DFT results

[r²SCAN+rVV10] Sn5SbTe4 (I4/mmm, tetragonal): EFG tensor eigenvalue Vzz for Sb = -10.2 ×10²¹ V/m², EFG asymmetry parameter η at the Sb site = 0.00, unsigned quadrupole coupling constant (QCC) of Sb = 134 MHz, highest-frequency Sb NQR line = 40.2 MHz
[r2SCAN] Ba5SiO4Cl6 (C2/c, monoclinic): hole effective mass at 5° from the c axis = 3.6 m_e, hole effective mass along b = 11 m_e, hole eff. mass (5° from bc-plane normal) = 25 m_e
[HSE06] CeAg2UO2Se2 (P4mm): computed bandgap = 0.00 eV
[r2SCAN] Al7Ag16Y6 (Fm-3m, cubic): Y 4d orbital occupancy per atom = 2.1, band center ε_4d − EF of occupied Y states = -1.97 eV, Ag 4d orbital occupancy per atom = 9.8, band center ε_4d − EF of occupied Ag states = -5.34 eV, Al 3p orbital occupancy per atom = 2.8, band center ε_3p − EF of occupied Al states = -2.79 eV
[r2SCAN] Rh3DySi2 (P6/mmm, hexagonal): σ_abs/V for a small spherical nanoparticle in water at λ = 400–700 nm = 21 μm²/μm³, σ_abs/V for a small spherical nanoparticle in water at λ = 700–1350 nm = 3.7 μm²/μm³
[r2SCAN] Ga4Pt3Sr2Ge (P-4m2, tetragonal): computed band gap including spin-orbit coupling = 0.00 eV
[r2SCAN] AuPtPdY (Pmmm, orthorhombic): density of states at the Fermi level = 0.17 per eV per atom
[r2SCAN] InAg6Sr2 (P-3m1, trigonal): elastic modulus c11 = 75.2 GPa, elastic modulus c12 = 42.6 GPa, elastic modulus c13 = 54.2 GPa, elastic modulus c33 = 75.0 GPa, elastic modulus c44 = 18.4 GPa, elastic modulus c14 = 9.3 GPa
[r2SCAN] La2NiCu3 (Pmm2): Cu 3d orbital occupancy per atom = 9.7, band center ε_3d − EF of occupied Cu states = -3.21 eV
[r2SCAN] PbCuSm (P63mc, hexagonal): density of states at the Fermi level with spin-orbit coupling = 0.12 per eV per atom
[r2SCAN] ZnIr2Nb (I4/mmm, tetragonal): volume per atom = 14.8 Å3/atom
[r2SCAN] Al4NiFe2 (I4/mmm, tetragonal): minimum iron–aluminum bond distance d_min = 2.49 Å, minimum nickel–aluminum bond distance d_min = 2.49 Å
[r²SCAN+rVV10 shifted to the HSE06 gap] ZrCu3NaTe4 (P-43m, cubic): direct optical absorption coefficient α at λ = 589 nm = 0.00 per μm, ideal solar cell efficiency η (thickness L = 0.5 μm, direct absorption) = 5.7 %
[r2SCAN] CoHf3N (Cmcm, orthorhombic): Bader partial charge averaged over Hf sites = 1.36 e, Bader partial charge averaged over Co sites = -2.11 e, Bader partial charge averaged over N sites = -1.97 e
[r²SCAN+rVV10] SnSr2S3 (C2/c, monoclinic): formation energy per atom = -1.79 eV/atom
[r2SCAN] LiCmTiO4 (P4/nmm, tetragonal): mean Bader basin volume V_Bader of Li = 3.1 Å3, Bader basin volume averaged over Cm sites = 16.4 Å3, mean Bader basin volume V_Bader of Ti = 7.1 Å3, mean Bader basin volume V_Bader of O = 14.1 Å3